Calculations on neutral antisite Te on the Cu sublattice in CuCo2Te4 (#141) (28-atom cell) with DFT (r2SCAN) yield a mean outward shift of the defect site's first shell of neighbours of 0.281 Å and a largest shift of a host atom of 0.390 Å.